DFT results

| compound | symmetry | case | theory | remark | result | measured |
|---|---|---|---|---|---|---|
| Ti8Ir | I4/mmm | at a pressure of 12 GPa | r²SCAN | - | cell length a 9.596 angstrom; c 2.978 angstrom; ρ 6.965 g/cm^3; mean NN distance 2.669 angstrom; distance from titanium to the closest atom in its first coordination shell 2.651 angstrom; longest Ti bond length in the first coordination shell 3.247 angstrom | - |
| TiCrAlC | P-3m1 | - | r²SCAN | - | mean density of states in a window of roughly ±0.2 eV centred on E_F 0.416 states/eV per atom | - |
| HfPd2Cu | P4/mmm | - | PET-MAD-S 1.6 (machine-learned potential) | - | formation enthalpy -0.57 eV/atom | - |
| GaAl3SbAs3 | P3m1 | (0001) biaxial strain, ε = +1.2% | PBEsol | - | mean atomic volume 24.9 Å³/atom | - |
| Al2B3P4As | R3m | - | HSE06 | - | computed minimum direct band gap 2.252 eV | - |
| TiPdSi | P63mc | - | TPSS | - | mean density of states in a window of roughly ±0.2 eV centred on E_F 0.378 states/eV per atom | - |
| A-type La2O3 | - | shear strain of +4.5% between the [1-100] and [0001] directions | optB88-vdW | doubtful | orientationally averaged effective hole mass (harmonic average) 1.622 mₑ | - |
| Cd5Cu | Cmmm | at a pressure of 2 GPa | r²SCAN | - | mean density of states in a window of roughly ±0.2 eV centred on E_F 0.333 states/eV per atom | - |
| AgAuZnSiS4 | I-4 | - | B1WC | - | computed E_g 1.85 eV | - |
| Zr3TiHf2Ge4 | Amm2 | - | PET-MAD-S 1.6 (machine-learned potential) | - | formation enthalpy -0.82 eV/atom | - |
| Fe3Ir8 | C2/m | - | PBEsol | - | K_0 298 GPa | - |
| BaAl2O4 | P6322 | uniaxially strained by +1.2% along [0001] | HSE06+BSE | - | BSE refractive index at 589 nm 1.792 | unstrained BaAl2O4 (P63): refractive index 1.683 (at 589 nm) |